formula; space group; case; method; result
HfN6Y4Zr; C2/m, No. 12; -3.6% biaxial strain parallel to (001); r²SCAN; "longest N bond length in the first coordination shell 2.427 angstrom; strain perpendicular to the (001) plane 1.986 %"
Al2GaN3; Imm2, No. 44; at 10 GPa; r²SCAN; "longest N bond length in the first coordination shell 1.928 angstrom; volumetric strain -4.350 %"
Al3AsNP; Imm2, No. 44; -; r²SCAN; longest N bond length in the first coordination shell 2.030 angstrom
AlB2N3; Imm2; -1% biaxial strain in the (010) plane; r²SCAN; "longest N bond length in the first coordination shell 1.622 angstrom; strain perpendicular to the (010) plane 0.428 %"
CGa3GeN3; Pm, No. 6; at 4.5 GPa; r²SCAN; "longest N bond length in the first coordination shell 1.965 angstrom; volumetric strain -2.198 %"
Al3Ga2N5; Imm2, No. 44; at 10 GPa; r²SCAN; "longest N bond length in the first coordination shell 1.933 angstrom; volumetric strain -4.328 %"
Ge2N4Sn; Imma, No. 74; +1% biaxial strain parallel to (010); r²SCAN; "longest N bond length in the first coordination shell 2.152 angstrom; strain perpendicular to the (010) plane -0.433 %"
B3InN4; Cm, No. 8; +0.5% biaxial strain parallel to (001); r²SCAN; "longest N bond length in the first coordination shell 1.610 angstrom; strain perpendicular to the (001) plane -0.385 %"
Al4As3Ga2N3; Cm, No. 8; [100] axis strained uniaxially by -0.8%; PBEsol; "longest N bond length in the first coordination shell 2.150 angstrom; avg. transverse strain εT 0.249 %"
Hf2N6Ti3Zr; C2/m, No. 12; at 12 GPa; r²SCAN; "longest N bond length in the first coordination shell 2.230 angstrom; volumetric strain -3.970 %"
CH2N4; P1, No. 1; at 2 GPa; rVV10; "longest N bond length in the first coordination shell 1.367 angstrom; volumetric strain -9.283 %"
NOSe2; P-1, No. 2; at 0.5 GPa; r2SCAN+D3(BJ); "longest N bond length in the first coordination shell 1.817 angstrom; volumetric strain -3.172 %"
AlB3N4; Pm, No. 6; [001] axis strained uniaxially by -1.5%; r2SCAN+rVV10; "longest N bond length in the first coordination shell 1.626 angstrom; avg. transverse strain εT 0.120 %"
AlGaIn4N6; Pm, No. 6; [100] axis strained uniaxially by +2%; HSE06; "longest N bond length in the first coordination shell 2.200 angstrom; avg. transverse strain εT -0.573 %"
AlN3Sc2; Immm, No. 71; at 2 GPa; PBEsol; "longest N bond length in the first coordination shell 2.223 angstrom; volumetric strain -0.882 %"
InAl2NAs2; Imm2; -1.5% biaxial strain in the (100) plane; HSE06; "longest N bond length in the first coordination shell 1.855 angstrom; strain perpendicular to the (100) plane 1.042 %"